{"formula": "monoclinic Rb2LuSbTe4", "sg": "#10", "xc": "DSH", "calculated minimum direct band gap [eV]": 1.976}
{"formula": "rhombohedral SrCaNI", "sg": "#160", "xc": "r2SCAN", "calculated minimum direct band gap [eV]": 2.518}
{"formula": "tetragonal GeSiC2", "sg": "#115", "case": "P = 8 GPa", "xc": "r2SCAN", "calculated minimum direct band gap [eV]": 2.173}
{"formula": "cubic Ba2LaSbO6", "sg": "#225", "xc": "LDA (VWN)", "calculated minimum direct band gap [eV]": 4.039}
{"formula": "Ba2Ag5LaSe5S", "sg": "Cm", "case": "-1% biaxial strain in the (010) plane", "xc": "HSE06", "calculated minimum direct band gap [eV]": 2.225}
{"formula": "tetragonal LiHg2BSe4", "sg": "#82", "case": "under biaxial strain of +1.5% in the (001) plane", "xc": "PBE0", "calculated minimum direct band gap [eV]": 2.180, "energy relative to the unstrained structure [meV per atom]": 2.271, "average in-plane stress (tensile positive) [GPa]": 1.039}
{"formula": "rhombohedral Li2CdSnBr6", "sg": "#146", "xc": "GLLB-SC", "calculated minimum direct band gap [eV]": 3.918}
{"formula": "cubic CaHe2TiF6", "sg": "#225", "xc": "r2SCAN0", "calculated minimum direct band gap [eV]": 8.239}